Simulation summary

compound, space group, system, functional, electronic density of states near the Fermi level (within about 0.2 eV) [states/eV per atom]
tetragonal WTa₂ZrC₄(100) surface, I4̄m2, film 6.7 angstroms in thickness, HSE06, 0.213
trigonal Ni₂LaMgSi₂, P3̄m1, -, HSE06, 0.483
tetragonal AgAuTa(110) surface, P4/nmm, film 4.0 angstroms in thickness, HISS, 0.431
orthorhombic Ge₃C₂, Imm2, -, LDA, 0.058
LaGaAl3, I4mm, "(100) surface, 8.5 Å film", LDA, 0.470
NbRuAu, Cmcm, "(100) surface, 9.2 Å film", vdW-DF, 0.875
Ta2W, I4/mmm, "(001) surface, 19.5 Å film", r2SCAN+SOC, 0.782
tetragonal Mo₂V(001) surface, I4/mmm, film 13.8 angstroms in thickness, LDA, 1.121
Ni₂BaSi, -, "(100) film, ≈10 Å thick, Ba → Ca substitution at the outermost Ba sites", PBEsol, 0.540
Zr5Ru4Cu, P4/mmm, "(110) surface, 9.1 Å film", WC, 0.827
orthorhombic Cu₃AgRu₂, Amm2, -, HSE06, 0.673
tetragonal Al₅Ni₂Nb(100) surface, I4/mmm, film 3.9 angstroms in thickness, HSE06, 0.320
cubic CoRuHfSc(110) surface, F4̄3m, film 8.9 angstroms in thickness, optB86b-vdW, 0.794
Pd5Sn, C2/m, "(100) surface, 16.5 Å film", r2SCAN, 0.686
monoclinic Zn₄Pd₃Mg₂, C2/m, -, PBEsol, 0.298
cubic PtRuP(110) surface, F4̄3m, film 3.9 angstroms in thickness, HSE06, 0.709